{"compound": "free-standing (001) slab of polar orthorhombic (Pca21) ZrO2 with 6 cation layers", "system": "P_s along c, 1 × (F⁻ on the + face, H⁺ on the − face) adsorbed per cell of area 27 Å²", "method": "r2SCAN+rVV10", "remark": "not checked against measurements", "spacing between cation layers 1 and 2 (counted from the polarization's positive face) [Å]": 2.406, "spacing between cation layers 2 and 3 (counted from the polarization's positive face) [Å]": 2.521, "spacing between cation layers 3 and 4 (counted from the polarization's positive face) [Å]": 2.526, "spacing between cation layers 4 and 5 (counted from the polarization's positive face) [Å]": 2.553, "spacing between cation layers 5 and 6 (counted from the polarization's positive face) [Å]": 2.509}
{"compound": "a free-standing (011) film of 5 cation layers cut from polar orthorhombic (Pmn21) HfO2", "system": "indexed on a 3.4 × 5.1 × 3.8 Å cell, 1×2 cell, with 1 × (O²⁻ added on the positive face and O²⁻ taken off on the negative face) per 87 Å² cell", "method": "r2SCAN+rVV10", "remark": "not checked against measurements; it may have no barrier to the lower form; only metastable", "spacing between cation layers 1 and 2 (counted from the polarization's positive face) [Å]": 3.023, "spacing between cation layers 2 and 3 (counted from the polarization's positive face) [Å]": 3.031, "spacing between cation layers 3 and 4 (counted from the polarization's positive face) [Å]": 3.056, "spacing between cation layers 4 and 5 (counted from the polarization's positive face) [Å]": 3.022}